| Compound | System | Theory | Remark | Energy with that N displaced into the electrode, relative to leaving it in place [eV] |
|---|---|---|---|---|
| wurtzite Al0.67Sc0.33N(0001) thin-film capacitor with its top and bottom Rh(111) electrodes shorted together | 8 cation planes thick, ordered alloy with zigzag chains of the rarer cation, fcc Rh strained to fit the film, abrupt single-domain model, polarized from bottom to top, with one N moved from the film's outermost layer into the electrode at the top interface, one per 83 Å², neutral cell | PBEsol on r²SCAN+rVV10 geometries | not checked against measurements | 2.26 |
| shorted thin-film capacitor of wurtzite-structured AlN(0001) with O-terminated RuO2(101) as top and bottom electrodes | 8 cation planes thick, rutile RuO2 strained to fit the film, single domain, polarized from bottom to top, with one N moved from the film's outermost layer into the electrode at the top interface, one per 50 Å², neutral cell | PBEsol on r²SCAN+rVV10 geometries | not checked against measurements; an electrode reconstructed | 5.98 |